DFT results

PBEsol predicts that a neutral La-on-Bi antisite in LaBiAl2O6 (space group I-42m) (40-atom cell, from the pure elements) has a formation energy of -6.30 eV.